Calculated properties

formula; symmetry; case; method; remark; result; lab value
NbSiC₂; P3m1; phosphorus dopant on a carbon site (next to 3 Si), 1-in-16 replacement; PBE; -; "cell length a 3.241 Å; lattice constant c 11.21 Å; average distance from the dopant site to its 3 nearest neighbors 2.219 Å; ΔV_atom/V_atom 3.081 %"; -
Pt₂SSeTe₂; P3m1; -; PBEsol; -; "D(E) averaged from about 0.2 eV below to about 0.2 eV above EF 0.296 states/eV per atom; VRH shear modulus G 42.04 GPa; VRH Young's modulus 105.7 GPa; elastic stiffness c11 181.8 GPa; elastic stiffness c12 63.46 GPa; elastic stiffness c13 44.56 GPa"; -
Ti₂CN; P4/mmm; -; revPBE; -; computed Eg 0.00 eV; -
rutile ruthenium dioxide; -; (100) face, 11.2 Å thick layer; PBEsol; -; "mean NN distance 1.917 Å; slab thickness between the outermost nuclei 10.88 Å; min. internuclear distance 1.888 Å"; -
TaN; P-6m2; (11-20) surface, 5.8 Å film; PET-OMAD-S (machine-learned potential); -; specific surface energy 3.02 J m-2; -
alpha-tin monoxide; P4/nmm; nanosheet, N = 2 layers; LDA; -; electron affinity (EA) 3.71 eV; SnO (P4/nmm): electron affinity 3.8 eV (printed film about 4 nm thick, UPS)
CaBe₂Ge₂; P4/nmm; (100) face, 6.0 Å thick layer; PET-OMAD-S (machine-learned potential); -; specific surface energy 0.98 J m-2; -
molybdenum monoarsenide; P6₃/mmc; -; r2SCAN; -; D(E) averaged from about 0.4 eV below to about 0.4 eV above EF 0.462 states/eV per atom; -
Sn2Ge2SSe3; Pm; sheet, 1 layer; LDA; doubtful; VBM depth below vacuum 4.28 eV; -
Mo₂S₃Se; P2₁/m; nanosheet, 1L; optB88-vdW; -; cleavage energy 0.43 J m-2; -
La2LuScO6; P3m1; -; SevenNet-0 (machine-learned potential); doubtful: the cell is unstable against strain in DFT; "elastic stiffness c11 151.3 GPa; elastic stiffness c12 160.9 GPa; elastic stiffness c13 63.47 GPa; elastic stiffness c33 121.4 GPa; elastic stiffness c44 41.60 GPa"; -
potassium hexafluorobismuthate; P4₂/mcm; -; B3LYP; -; computed Eg 5.35 eV; -
Al₃V₃C₄O₄; Pm; -; PBE; -; "D(E) averaged from about 0.4 eV below to about 0.4 eV above EF 0.307 states/eV per atom; spin polarization ratio near the Fermi energy 58.67 %; largest local spin magnetic moment μ_spin 0.926 μ_B"; -
zinc-blende GaP; F-43m; -; PBE; -; "Hill-averaged Poisson ratio 0.226; polycrystalline P-wave velocity 6.056 km s⁻¹; transverse sound velocity vt of the polycrystalline aggregate 3.601 km s⁻¹; Debye temperature derived from elastic moduli 431.4 K"; Poisson's ratio 0.31 (single crystal), longitudinal speed of sound 6.32 km/s (298 K), transverse speed of sound 3.75 km/s, Debye temperature 446 K (300 K)
Nb₂CN; R-3m; bismuth dopant on a niobium site, 1-in-14 replacement; r2SCAN; -; D(E) averaged from about 0.4 eV below to about 0.4 eV above EF 0.298 states/eV per atom; -
Ba₂TiSnO₆; Fm-3m; -; PBEsol; -; "computed largest Eg near the Fermi energy 2.984 eV; computed energy gap between occupied and unoccupied states 2.984 eV"; -
TaWS₄; C2/m; -; PET-OMat-S (machine-learned potential); doubtful: it includes the strain energy of another functional's geometry; formation energy per atom -0.92 eV/atom; -
C15 Mg2La; Fd-3m; Ag substituting for Mg, 1 in 16; PET-OMAD-S (machine-learned potential); -; substitution energy -0.46 eV; -
WSSe; P-6m2; bismuth dopant on a selenium site, 1-in-8 replacement; PBE+D3(BJ); -; "cell length a 3.214 Å; lattice constant c 12.76 Å; average distance from the dopant site to its 3 nearest neighbors 2.870 Å; ΔV_atom/V_atom 2.391 %"; -
ZrSnS2Se2; P2/m; sheet, 3 layers; PBE+D3(BJ); -; "mean NN distance 2.613 Å; thickness t measured between outermost atomic centres 15.04 Å; mean layer spacing 5.901 Å"; -
Ga₃AlGeO₈; Cm; neutral interstitial hydrogen atom, 26-site supercell, all Δμ = 0 relative to the elemental phases; LDA; doubtful: it includes the strain energy of another functional's geometry; E_f 1.17 eV; -
Nb2STe3; -; sheet; r2SCAN; doubtful; E_vac − EF 5.25 eV; -
FeNiB₂; Pmn2₁; -; PBE; -; "cell length a 3.074 Å; unit cell dimension b 5.196 Å; lattice constant c 3.960 Å"; -
Ca2CuO3; Immm; (010) surface, 7.6 Å film; r2SCAN; doubtful: it includes the strain energy of another functional's geometry; specific surface energy 1.24 J m-2; -